With PBE, we obtain for rhombohedral Ge3 N8 Si3 (R-3m) (remark: doubtful) a ΔEf of -0.41 eV/atom.

Calculations on ZrVSi2 (Immm) with PBEsol yield a ΔEf of -0.41 eV/atom.

With PBEsol+D3(BJ), we obtain for monoclinic indium gallium aluminum phosphide (In3Ga2AlP6) (Cm) (remark: doubtful: it includes the strain energy of another functional's geometry) a ΔEf of -0.24 eV/atom.

Calculations on orthorhombic As3 Ga1 In3 N1 (Pmm2) with WC yield a ΔEf of -0.08 eV/atom.

Calculations on orthorhombic W-Pt-Ni compound W2PtNi (Pmmm) with PBEsol yield a ΔEf of -0.08 eV/atom.

With PET-MAD-S 1.6 (machine-learned potential), we obtain for CdHgTe2 (R-3m) a ΔEf of -0.23 eV/atom.

With PBEsol, we obtain for orthorhombic Ba-Cd-Pb compound BaCdPb2 (Amm2) a ΔEf of -0.20 eV/atom.

With RPBE, we obtain for tetragonal yttrium titanium aluminum oxide (Y2TiAlO6) (P4/mmm) (remark: doubtful: it includes the strain energy of another functional's geometry) a ΔEf of -2.81 eV/atom.